Simulation summary

compound, space group, case, method, remark, result
Mo2AsS2, P21/m, "(010) surface, 9.5 Å film", DFT (PBEsol), -, density of states within about 0.2 eV of the Fermi level 0.450 states/eV per atom
trigonal ordered Sn0.25Si0.25Ge0.5, "P-3m1, No. 164", -, SOGGA, -, density of states within about 0.2 eV of the Fermi level 0.054 states/eV per atom
Mg5In4Al, P4/mmm, "(110) surface, 6.8 Å film", r2SCAN meta-GGA, -, density of states within about 0.2 eV of the Fermi level 0.449 states/eV per atom
tetragonal BaIrPdIn2(100) surface, "P4/nmm, No. 129", 7.0 Å film, r2SCAN meta-GGA, -, density of states within about 0.2 eV of the Fermi level 0.645 states/eV per atom
tetragonal HfNb2N(101) surface, "P4/nmm, No. 129", 9.3 Å film, HLE17, -, density of states within about 0.2 eV of the Fermi level 0.935 states/eV per atom
tetragonal CaCo2B2N(100) surface, "I4/mmm, No. 139", 3.4 Å film, DFT-LDA, -, density of states within about 0.2 eV of the Fermi level 0.871 states/eV per atom; spin polarisation near the Fermi level -51.38 %; largest spin moment on one atom 0.959 μB
Ta4NbMo5, P4/mmm, "(110) surface, 4.5 Å film", vdW-DF2, doubtful, density of states within about 0.2 eV of the Fermi level 1.501 states/eV per atom
Pd2Al, -, "(001) film, about 15 Å thick, with Pt for the outermost Pd", DFT-LDA, doubtful, density of states within about 0.2 eV of the Fermi level 0.291 states/eV per atom
Sc3RhNi2Sn3, -, "(10-10) film, about 13 Å thick (on the ordered crystal's own axes), with Hf for the outermost Sc", HSE06 hybrid DFT, -, density of states within about 0.2 eV of the Fermi level 0.480 states/eV per atom
PuOBr, P4/nmm, -, DFT (PBEsol), doubtful, density of states within about 0.2 eV of the Fermi level 2.022 states/eV per atom; spin polarisation near the Fermi level 100 %
tetragonal Pd4Au4Bi, "I4/mmm, No. 139", -, r2SCAN+SOC, -, density of states within about 0.2 eV of the Fermi level 0.400 states/eV per atom
hexagonal YCuPb, "P6_3mc, No. 186", -, DFT-LDA, -, density of states within about 0.2 eV of the Fermi level 0.161 states/eV per atom
monoclinic Nb3WSe8, "Cm, No. 8", "sheet, 1 layer", r2SCAN meta-GGA, -, density of states within about 0.2 eV of the Fermi level 0.510 states/eV per atom
BaSr2Au6, P6/mmm, "(10-10) surface, 14.2 Å film", N12, doubtful, density of states within about 0.2 eV of the Fermi level 0.270 states/eV per atom
monoclinic NiCu4Al2(010) surface, "Cm, No. 8", 8.9 Å film, HSEsol, -, density of states within about 0.2 eV of the Fermi level 0.249 states/eV per atom
monoclinic cobalt monosilicide (CoSi), "P2_1/c, No. 14", "(001)-oriented surface, 9.0 Å film", r2SCAN meta-GGA, -, density of states within about 0.2 eV of the Fermi level 0.417 states/eV per atom
Hf2CoAu, P21/m, -, rMS-RPBEl, -, density of states within about 0.2 eV of the Fermi level 0.571 states/eV per atom
orthorhombic ZrIrGa2(110) surface, "Cmcm, No. 63", 7.7 Å film, DFT (PBEsol), -, density of states within about 0.2 eV of the Fermi level 0.503 states/eV per atom
monoclinic TaSn2S4Se2, "Cm, No. 8", "sheet, 1 layer", rVV10, -, density of states within about 0.2 eV of the Fermi level 0.205 states/eV per atom
tetragonal Zr4N3(100) surface, "I4/mmm, No. 139", 11.4 Å film, r2SCAN meta-GGA, -, density of states within about 0.2 eV of the Fermi level 0.468 states/eV per atom
La2Rh2Au, Cmmm, -, WC, -, density of states within about 0.2 eV of the Fermi level 0.642 states/eV per atom
Cu2HfP2, P-3m1, -, MS-PBEl, -, density of states within about 0.2 eV of the Fermi level 0.120 states/eV per atom
hexagonal NbMoSi(10-10) surface, "P-62m, No. 189", 6.0 Å film, TASK, -, density of states within about 0.2 eV of the Fermi level 0.538 states/eV per atom
tetragonal Ta3Mo3C4(110) surface, "P4mm, No. 99", 6.6 Å film, SG4, -, density of states within about 0.2 eV of the Fermi level 0.528 states/eV per atom